Simulation summary

A neutral As vacancy (next to 4 B) in InB5P3As3 [Cm] (36-atom cell) was studied in r2SCAN, where its average outward relaxation of the first-neighbor shell around the defect equals 0.185 Å and its largest displacement of a host atom equals 0.318 Å. Within HSEsol, D88 pentatitanium trisilicide is found to have a DOS near EF (about ±0.4 eV) of 0.411 states/eV per atom.